DFT results

Formula; Space group; Case; Theory; Remark; Result
Al3As4In2P; I-4m2, #119; substitutional Ge impurity at the As site (site 1 of 2), on 1 of 12 sublattice sites; HSE06; doubtful: it includes the strain energy of another functional's geometry; energy of substitution 1.93 eV
CsCl-type AlRu; -; substitutional Ta impurity at the Ru site, on 1 of 16 sublattice sites; r2SCAN; -; D(E) averaged from about 0.4 eV below to about 0.4 eV above E_F 0.569 states/eV per atom
Ta3W5; Im-3m; neutral W vacancy (next to 6 Ta and 2 W), 32-atom cell, W-rich; r2SCAN; -; formation energy E_f 3.75 eV
(010)-oriented BeS2Zn surface; Pmn2_1, #31; 14.5 Å thick film; HSE06; -; γ_surf 0.53 J/m2